Computed values

Mo (space group No. 229), cleavage fracture along a (100) sheet of H_i defects, H coverage 2.52 atoms nm⁻² or 1 per 4 primitive 1×1 cells, no net cell charge, cleavage through a 1.58 Å interlayer gap by RPBE on rescaled r2SCAN geometries (remark: may be of another magnetic state) -> change in relaxed ideal work of fracture per H atom (energy at the new surface minus that in the bulk, negative if embrittling) -1.36 eV, relative change in relaxed work of separation with respect to the pure crystal -9.1 %